First-principles data

TlF (thallium fluoride) (P4/nmm), under 0.5 GPa pressure
functional: DD-PBE0+SOC
calculated band gap: 3.9 eV

CaSiN₂ (calcium silicon nitride) (I-42d)
functional: evGW0@r2SCAN
calculated band gap: 6.1 eV
lab value: CaSiN2 (orthorhombic, Pbca): optical gap = 4.16 eV (powder, diffuse reflection spectrum)

MgRh2Al (P4/mmm)
functional: LAK
calculated band gap: 0.0 eV

Rb₂ZrF₄Cl₂ (C2/m)
functional: DFT-HSE06
calculated band gap: 6.7 eV